Simulation summary

C10H16O5 [P21] / r²SCAN+rVV10 / volume: 7.9 Å^3/atom
V$_{3}$Na$_{5}$Cl$_{12}$ [No. 189] / r²SCAN+U / V 3d electron count per atom (filled states): 3.5 / centre of gravity of the occupied V 3d states with respect to the Fermi energy: -1.58 eV / Cl 3p electron count per atom (filled states): 5.6 / centre of gravity of the occupied Cl 3p states with respect to the Fermi energy: -3.55 eV
PdGeS$_{3}$ [No. 12] / r²SCAN+rVV10 / m$_{h}$* (23° from c): 1.0 m0 / m$_{h}$ at 23° to the (100) plane normal: 1.3 m0 / m$_{h}$* (∥ b): 1.6 m0
Ga$_{2}$FeAc$_{3}$O$_{9}$ [No. 164] / r²SCAN+U / volume: 12.4 Å^3/atom
InCu$_{2}$Se$_{2}$S [No. 9] / r²SCAN / worst-axis ρ$_{0λ}$: 34.7 ×10⁻¹⁶ Ω m²
monoclinic Na₂CoCl₂F₂ [#12] / r²SCAN+U shifted to the HSE06 gap / refractive index extrapolated to infinite wavelength: 1.59 / ε$_{∞}$: 2.54 / refractive index at a wavelength of 589 nm: 1.61 / birefringence Δn at long wavelengths: 0.072 / birefringence (λ = 589 nm): 0.078 / Abbe number (ν$_{d}$): 49
Er4(Te4O10)(SO4)4 [P-1] / r²SCAN (remark: 4f levels left out) / E_above_hull: 0.0 meV atom⁻¹ / crystal density: 5.09 g/cm3 / formation energy per atom including spin-orbit coupling: -2.113 eV per atom
ZnTaTi$_{2}$ [No. 123] / r²SCAN / unscreened Drude plasma energy: 3.07 eV / minimum Drude plasma frequency over polarization directions: 1.64 eV / ħω of the lowest plasmon: 14.64 eV / absorptance averaged over the solar spectrum in the opaque limit: 45 % / visible transmittance T$_{vis}$ at a film thickness of 10 nm: 20 % / width of the hyperbolic frequency range: 0.00 eV